Computed values

In experiments on ZrFe2 (Fd-3m), the density is 7.69 g/cm³. Within r2SCAN, C15 ZrFe2 [Fd-3m] is found to have a density of 7.53 g/cm³, a cohesive energy of 5.21 eV/atom and a states at Fermi level of 0.603 per eV per atom.
hexagonal perovskite MgBa₃Sb₂O₉ was studied in r2SCAN, where its density equals 6.36 g/cm³, its energy above competing phases equals -65 meV/atom and its cohesive energy equals 5.10 eV/atom.
Within r2SCAN+rVV10, SnCsBr₃ [Pna2₁, #33] is found to have an energy to give off solid Br of 1.33 eV per atom and a mass that the first step gives off as Br of 24.4 %.
TcAl₄ZnS₈ [Pmn2₁, #31] (double counting: following, kelvin: 600) was studied in PBEsol+DMFT at 600 K, where its magnetic ions' share of the states at the poorer edge of that gap equals 0.0 %.
Within r2SCANh, cubic PbTiO3 [Pm-3m] is found to have a net moment of 0.00 μB per atom.
CrCo₃KO₈ [Cm, #8] was studied in r2SCAN, where its energy of formation equals -1.59 eV per atom.
Within PBE, Sc₂MgO₄ [Fd-3m, #227] is found to have a volume of 12.2 Å³ per atom.
Ag₂Tl₂TeS [Pm, #6] was studied in r2SCAN+rVV10, where its bulk modulus equals 38 GPa.
IrSc₃C₄ [C2/m, #12] was studied in r2SCAN, where its net moment equals 0.00 μB per atom.
Within PBE, AgCs₃I₄ [P-42₁c, #114] is found to have a net moment of 0.00 μB per atom.
Lu₂YbTe₄ [R-3m, #166] was studied in r2SCAN+rVV10, where its volume equals 32.1 Å³ per atom.
Within r2SCAN, AlNiSi [I4/mmm, #139] is found to have a density of 4.55 g/cm³, a cohesive energy of 4.70 eV/atom and a states at Fermi level of 0.234 per eV per atom.